alpha-beryllium sulfate(100) slab, atoms: as cut by r2SCAN+rVV10 => semi-local DFT ionization potential (IP) 9.47 eV, electron affinity (semilocal DFT) 1.59 eV
Mg$_4$TiN$_4$(110) slab (Cmcm, orthorhombic) by r2SCAN meta-GGA => semi-local DFT ionization potential (IP) 3.75 eV, electron affinity (semilocal DFT) 1.21 eV
Rb$_2$LiGaF$_6$(111) slab (Fm$\bar{3}$m, cubic) by r2SCAN meta-GGA => semi-local DFT ionization potential (IP) 7.41 eV, electron affinity (semilocal DFT) -0.01 eV
Y$_2$O$_2$Se (yttrium oxyselenide) (P$\bar{3}$m1, trigonal), (0001) surface by r2SCAN+rVV10 => semi-local DFT ionization potential (IP) 4.80 eV, electron affinity (semilocal DFT) 2.26 eV
Cl3 Rb1 Sr1 (R-3), (0001) face, atoms: as cut by r2SCAN meta-GGA => semi-local DFT ionization potential (IP) 5.63 eV, electron affinity (semilocal DFT) -0.30 eV
MgNi3O4 (Pm-3m), (100) surface, against: GaAs by r2SCAN+U (remark: from the mean of two faces 0.4 eV apart) => semi-local DFT ionization potential (IP) 5.27 eV, electron affinity (semilocal DFT) 1.74 eV
Te$_2$O$_5$ (ditellurium pentoxide) (P2$_1$, monoclinic), (001) surface by r2SCAN+D3 => semi-local DFT ionization potential (IP) 7.64 eV, electron affinity (semilocal DFT) 5.16 eV
LiAlTeSe(010) slab (Cc, monoclinic), atoms: as cut by r2SCAN+rVV10 => semi-local DFT ionization potential (IP) 5.57 eV, electron affinity (semilocal DFT) 2.82 eV